DFT results

Crystal & System & Theory & Remark & Result \\
\hline
dissociation of adsorbed AlH(CH3)2 into adsorbed Al(CH3)2 and H on CH3-precovered Al/Ni-terminated NiAl(110) (7.5 CH3/nm²) & 0.94 nm² cell & rev-vdW-DF2 & this method missed its lab check on clean surfaces' barriers; the layer rearranges into a lower form than its reference; an adsorbed state may be short-lived; the layer has a lower arrangement that the search missed; counts from the reactant's rearranged layer; the top may be too high, as its layer is in a higher form than the reactant's & energy barrier for the surface reaction from the adsorbed initial state 0.25 eV \\
the reaction RuH2(PF3)2* → RuH(PF3)2* + H* on Al/Ru-terminated RuAl(110) & - & optB88-vdW//rev-vdW-DF2 & the same calculation in rev-vdW-DF2 missed its lab check; a bond is so stretched that an adsorbate may be little more than its pieces; a ligand is bound by another atom than usual & energy barrier for the surface reaction from the adsorbed initial state 0.38 eV \\
decomposition of surface-bound HCOOH to surface-bound COOH and H on Mo(321) with 10.8 coadsorbed F atoms per nm² & 1.11 nm² cell & optB88-vdW//rev-vdW-DF2 & the same calculation in rev-vdW-DF2 missed its lab check on clean surfaces' barriers & energy barrier for the surface reaction from the adsorbed initial state 0.78 eV; change in transition-state energy from the clean surface, with both energies relative to the gas 1.45 eV \\
HCOOH* → CHOH* + O* on Ir(111) with 2.5 nm⁻² of preadsorbed N,N'-dimethylacetamidinate & 1.61 nm² cell, Me-amd: N,N'-dimethylacetamidinate & RPBE//rev-vdW-DF2 & - & energy barrier for the surface reaction from the adsorbed initial state 1.76 eV; activation barrier for the back reaction starting from separately adsorbed products 0.84 eV \\
*RhCl(PF3)2 → *Rh(PF3)2 + *Cl on CO*-precovered Rh(111), 7.6 CO* nm⁻² & 1.57 nm² cell & RPBE//rev-vdW-DF2 & - & energy barrier for the surface reaction from the adsorbed initial state 0.19 eV; TS energy vs. gas-phase reactant 0.29 eV; change in transition-state energy from the clean surface, with both energies relative to the gas 1.90 eV \\
reaction Al(CH3CH(CH2)CH3)Cl* → AlCl* + CH3CH(CH2)CH3* on Al/Cu-terminated θ-CuAl2(101) & - & RPBE//rev-vdW-DF2 & - & energy barrier for the surface reaction from the adsorbed initial state 0.80 eV \\
surface reaction SiH3CH3* → SiH2CH3* + H* on silicon-terminated CoSi2(111) precovered with 3.6 CO/nm² & 1.12 nm² cell & rev-vdW-DF2 & this method missed its lab check on clean surfaces' barriers & energy barrier for the surface reaction from the adsorbed initial state 0.60 eV; activation barrier for the back reaction starting from separately adsorbed products 1.09 eV; change in transition-state energy from the clean surface, with both energies relative to the gas 0.11 eV \\
reaction Ru(acac)2(CO)2* → Ru(acac)(CO)2* + acac* on Ru(0001) precovered with 15.7 Zn per nm² & 1.59 nm² cell, acac: acetylacetonate & rev-vdW-DF2 & this method missed its lab check on clean surfaces' barriers; DFT didn't follow the whole path & energy barrier for the surface reaction from the adsorbed initial state 1.06 eV; TS energy vs. gas-phase reactant 0.56 eV \\
reaction Al(CH3)2(Cp)* → Al(CH3)(Cp)* + CH3* on Al/Cu-terminated η2-CuAl(001) (axes b < c < a) & - & optB88-vdW//rev-vdW-DF2 & the same calculation in rev-vdW-DF2 missed its lab check & energy barrier for the surface reaction from the adsorbed initial state 0.08 eV; TS energy vs. gas-phase reactant -1.55 eV \\
the reaction SiH3CH3* → CH3* + SiH3* on Ni/Si-terminated NiSi(111) precovered with 1.9 dmap per nm² & 1.54 nm² cell, dmap: 1-dimethylamino-2-propoxide & optB88-vdW//rev-vdW-DF2 & the same calculation in rev-vdW-DF2 missed its lab check on clean surfaces' barriers; an adsorbed state may be short-lived; the layer has a lower arrangement that the search missed; a lower path, on which other bonds change too, may exist & energy barrier for the surface reaction from the adsorbed initial state 1.93 eV \\